First-principles data

Compound, Space group, Case, Theory, Remark, Electron affinity [eV]
monoclinic Cu2 Ge3 O8(100) surface, "C2/m, no. 12", 9.6-Å-thick slab, HISS, not the ground state, 4.17
monoclinic mercury tin sulfide (HgSnS), "P2₁/m, no. 11", "(010) slab, 11.9-Å-thick slab", HSEsol, -, 4.10
tetragonal cesium magnesium chloride (Cs₂MgCl₄), "I4/mmm, no. 139", "(001) slab, 8.4-Å-thick slab", rev-vdW-DF2, -, 1.41
hexagonal cesium rubidium lanthanum oxide (CsRbLa₂O₄), "P6̄m2, no. 187", "(112̄0) slab, 9.3-Å-thick slab", LDA, -, 1.17
monoclinic lead cadmium tin telluride (Pb₃CdSnTe₅), "Cm, no. 8", "(010) slab, 4.5-Å-thick slab", r2SCAN, -, 3.70
monoclinic silver zinc indium selenide (AgZnInSe₃), "Cm, no. 8", "(010) slab, 6.2-Å-thick slab", BEEF-vdW, -, 4.55
Mg1 Mo1 O6 Te1, -, 2D form, HSEsol, -, 4.55
monoclinic As1 Ba2 Hg1 Sb1(010) surface, "P2₁/m, no. 11", 4.7-Å-thick slab, HLE16, -, 2.75
Mg2ZnN2, I4/mmm, "(110) surface, 11.1 Å film", r2SCAN, -, 3.23
scandium oxybromide (ScOBr), -, 2D form, HSE06, -, 3.24
Sr2PdO4, Pbam, "(010) surface, 9.8 Å film", r2SCAN+D3(BJ)-ATM, -, 3.01
silver aluminate (AgAlO₂), -, "thin (100)-oriented layer, thickness ≈ 11 Å, Cu substituted for the outermost Ag", HSE06, -, 3.96
rhombohedral silver bromide (AgBr₃), "R3̄m, no. 166", "(101̄0) slab, 12.1-Å-thick slab", r2SCAN, -, 6.12
rhombohedral Hf3 S3 Se2 Te1, "R3, no. 146", "2D form, 2-layer-thick film", HSEsol, doubtful, 4.86
orthorhombic gold tin indium selenide (AuSnInSe₃), "Cmcm, no. 63", "(110) slab, 11.5-Å-thick slab", r2SCAN, -, 4.80
rhombohedral rubidium sodium mercury bromide (RbNaHg₂Br₆), "R3̄, no. 148", "(112̄0) slab, 3.6-Å-thick slab", HSE12s+SOC, "doubtful: the cells may differ in a second way, such as a distortion that only some of them made, so their differences needn't come from the stated change", 3.06
Mg4VO5, I4/m, "(001) surface, 8.5 Å film", N12-SX, not the ground state, 1.21
wolframite-type magnesium molybdate(010) surface, "P2/c, no. 13", 17.1-Å-thick slab, mBEEF, -, 4.23
trigonal Mg1 Se4 Te2 Zn5(101̄0) surface, "P31m, no. 157", 18.5-Å-thick slab, HSE06, -, 3.49
tetragonal At1 N1 Th1, "P4/nmm, no. 129", "2D form, 3-layer-thick film", r2SCAN+D3(BJ), -, 2.83
tetragonal strontium telluride (SrTe₃), "P4̄2₁m, no. 113", "(100) slab, 15.5-Å-thick slab", HISS, -, 3.95
orthorhombic Cd2 S1 Te1(010) surface, "Pmc2₁, no. 26", 15.0-Å-thick slab, r2SCAN, -, 4.33
tetragonal Ge1 Se4 Sn1(101) surface, "P4̄2c, no. 112", 15.1-Å-thick slab, r2SCAN+D3(BJ), -, 4.77
trigonal indium manganese vanadium fluoride (InMnVF₆), "P312, no. 149", "(112̄0) slab, 8.2-Å-thick slab", PBEsol, -, 4.32